DFT results

Calculations on TaWMo2S8 (space group Pmm2) (+1.2% uniaxial strain along [100]) with PBE+D3(BJ) yield a lattice constant a of 3.229 Å, a lattice constant b of 11.96 Å, a lattice constant c of 5.518 Å, a density of 6.337 g/cm³, a mean distance to the nearest neighbour of 2.411 Å and a shortest distance from S to its first shell of neighbours of 2.404 Å.
With PBEsol, we obtain for monoclinic ordered PtSi$_{0.25}$Ge$_{0.75}$ (space group Pm, No. 6) (biaxially strained by -1% in the (100) plane) a lattice constant a of 5.777 Å, a lattice constant b of 3.644 Å, a lattice constant c of 5.976 Å, a density of 13.55 g/cm³, a mean distance to the nearest neighbour of 2.467 Å and a shortest distance from Ge to its first shell of neighbours of 2.490 Å.